Simulation summary

BeZn3O4 (I-42m, no. 121), at 7.5 GPa by DFT-HSE06 => volume 9.9 Å³/atom
LuNbS4 (C2/c, no. 15) by optB88-vdW (remark: doubtful: it includes the strain energy of another functional's geometry) => energy of formation -1.58 eV/atom